We ran DFT-PBEsol on YMoO3 in Pnma, #62 (remark: not the ground state; doubtful) and found that its volume per atom is 11.5 Å^3/atom.